DFT results

1. ordered In0.6Al0.4P0.4Sb0.6 (space group R3m): LAK (remark: doubtful: it includes the strain energy of another functional's geometry) energy of formation -0.26 eV per atom
2. calcium nitride fluoride (space group I41/amd): DFT-HSE06 (remark: doubtful: it includes the strain energy of another functional's geometry) energy of formation -2.09 eV per atom